crystal, symmetry, observed, theory, remark, heat of formation [eV per atom]
Hg6SSe2Te3, Pm, -, MACE-MPA-0 (machine-learned potential), -, -0.18
tetragonal MoVIr2, No. 123, -, RPA@r²SCAN, -, -0.42
rhombohedral Sr2SbI, No. 166, -, PET-OMAD-S (machine-learned potential), -, -1.41
trigonal Cd2Pb2SSe3, No. 156, -, LAK, -, -0.69
monoclinic Y6Si3Te2S, No. 12, -, rSCAN, doubtful: it includes the strain energy of another functional's geometry, -1.34
tetragonal SrZn3Ga, No. 107, -, MACE-MPA-0 (machine-learned potential), -, -0.30
tetragonal Cd2PAt, No. 122, -, SCAN, -, -0.38
scheelite-type strontium molybdate, -, formation enthalpy -1559 kJ/mol (tetragonal), revTPSS, doubtful: it includes the strain energy of another functional's geometry, -2.50